First-principles data

Formula	Symmetry	Case	Method	Formation energy [eV]
InMg2N	P63/mmc, No. 194	neutral In vacancy (V_{In}), under indium-rich conditions	r2SCAN meta-GGA	0.44
W4AlC3	P63/mmc	neutral Al vacancy, Al-rich	r2SCAN meta-GGA	1.37
Al8CaCu6O24Pb	Pm-3, No. 200	neutral O vacancy (V_{O}), under oxygen-rich conditions	r2SCAN meta-GGA	1.96
HfN2Zr	P63/mmc, No. 194	neutral N vacancy (V_{N}), under nitrogen-rich conditions	r2SCAN meta-GGA	3.81
Hf3O15Zr5	P1, No. 1	neutral Zr vacancy (V_{Zr}), under zirconium-rich conditions	r2SCAN meta-GGA	1.70
PbSc2ZrS6	C2/m	neutral S vacancy, S-rich	r²SCAN+rVV10	3.82
RaS4W	I41/acd, No. 142	neutral W vacancy (V_{W}), under tungsten-rich conditions	r2SCAN meta-GGA	3.62
orthorhombic CaGeO3 perovskite	-	neutral O vacancy (V_{O}), under oxygen-rich conditions	HSE06 hybrid DFT	4.79